DFT results

Compound	System	Functional	Remark	Energy relative to O on the surface [eV]
subsurface interstitial O under the Ru(10-11) surface	the most weakly bound atom of an adsorbed layer of 15.1 O atoms/nm² (10 per cell), with the others left on the surface, most stable site up to 2.15 Å deep	RPBE on rescaled rev-vdW-DF2 geometries	the same calculation in rev-vdW-DF2 missed its lab check on pure metals	1.21
interstitial O in the Pd(111) subsurface	O coverage 5.0 atoms/nm² (3 per cell), most weakly bound atom at its most stable subsurface site within 2.15 Å of the surface, the rest staying adsorbed	RPBE on rescaled rev-vdW-DF2 geometries	the same calculation in rev-vdW-DF2 missed its lab check on pure metals	0.95
subsurface interstitial O under the Al-terminated RuAl(100) surface	the most weakly bound atom of an adsorbed layer of 9.8 O atoms/nm² (7 per cell), with the others left on the surface, most stable site up to 2.15 Å deep	BEEF-vdW on rescaled rev-vdW-DF2 geometries	the same calculation in rev-vdW-DF2 missed its lab check on pure metals; the layer reconstructs the surface, and other reconstructions may be lower; metastable, as a structure with a displaced host atom lies lower	1.07
subsurface interstitial O under the Si-terminated TaSi2(10-12) surface	the most weakly bound atom of an adsorbed layer of 9.8 O atoms/nm² (10 per cell), with the others left on the surface, most stable site up to 2.15 Å deep	BEEF-vdW on rescaled rev-vdW-DF2 geometries	the same calculation in rev-vdW-DF2 missed its lab check on pure metals; reference state: metastable, as a structure with one of the layer's atoms under the surface lies lower	-0.27
subsurface O interstitial in Si-terminated h-MoSi2(10-11)	O coverage 9.8 atoms/nm² (7 per cell), most weakly bound atom at its most stable subsurface site within 2.15 Å of the surface, the rest staying adsorbed	BEEF-vdW on rescaled rev-vdW-DF2 geometries	the same calculation in rev-vdW-DF2 missed its lab check on pure metals; the layer reconstructs the surface, and other reconstructions may be lower; a whole plane shifted sideways, so it may depend on the slab's size; metastable, as a structure with a displaced host atom lies lower	1.04
interstitially dissolved O in the subsurface region of CoSi2(110) terminated by Co and Si	O coverage 4.9 atoms/nm² (4 per cell), most weakly bound atom at its most stable subsurface site within 2.15 Å of the surface, the rest staying adsorbed	r2SCAN+rVV10 on rescaled rev-vdW-DF2 geometries	the same calculation in rev-vdW-DF2 missed its lab check on pure metals; a whole plane shifted sideways, so it may depend on the slab's size	2.24